DFT results

intermetallic ScHfZr3 in Cm, #8, (001) in-plane biaxial strain of +1.6% by r2SCAN meta-GGA (remark: without LO-TO splitting) -> highest zone-center phonon 193 cm⁻¹
ordered AlP0.25As0.75 in Amm2, #38 by GFN1-xTB (tight binding) -> shear modulus (Hill average) 30.39 GPa, Young's modulus (Hill average) 79.45 GPa, Poisson's ratio (Hill average) 0.307, Vickers hardness (empirical estimate) 4.590 GPa, longitudinal speed of sound in a polycrystal 5.580 km/s, transverse speed of sound in a polycrystal 2.945 km/s
SrAu2MgGe (strontium gold magnesium germanide) in Imm2, #44 by PET-MAD-S 1.6 (machine-learned potential) -> formation energy -0.63 eV per atom
In3Al3Sb2As4 in P3m1, #156, (11-20) in-plane biaxial strain of -3% by HSE06 hybrid DFT -> strain normal to the (11-20) plane 2.149 %
intermetallic YAu2Al in Fm-3m, #225 by r2SCAN meta-GGA -> formation energy -0.75 eV per atom
YScIn2N4 in P4mm, -2% uniaxial strain along [001] by Hartree-Fock -> theoretical smallest direct gap 8.925 eV
AsNbO4 in Cmc2_1, #36 by HSE06 hybrid DFT -> density 4.903 g/cm³, mean distance to the nearest neighbour 1.860 Å, lattice constant a 3.893 Å, lattice constant b 14.35 Å, lattice constant c 5.620 Å, mean distance from the As site to its 7 nearest neighbours 2.444 Å
intermetallic RuCuAl2 in Fm-3m, #225 by PET-OMat-S (machine-learned potential) -> formation energy -0.44 eV per atom